Computed values

diamond cubic Si in Fd-3m, S on Si's site, charge +1, spin 1/2, about C3v symmetry, nucleus: S with 4 Si at 2.42 to 2.46 Å, part of the defect, 2.45 Å from the atom with the most spin | HSE (remark: the isotropic part lacks core polarization) | isotropic ³³S hyperfine coupling a: 326 MHz | axial ³³S hyperfine coupling b (A∥ = a + 2b): 0.34 MHz